hybrid DFT (HSE06) gives RbCeSe2 (R-3m) a calculated smallest direct gap of 3.15 eV. GW (G0W0 from r2SCAN) predicts that Al(TeO3)F (P21/c) has a calculated smallest direct gap of 6.52 eV, a quasiparticle renormalization factor Z at the VBM of 0.79, a QP weight at the CBM of 0.83, a calculated SOC-corrected band gap of 6.41 eV and a calculated smallest same-k valence-to-conduction gap with SOC of 6.42 eV.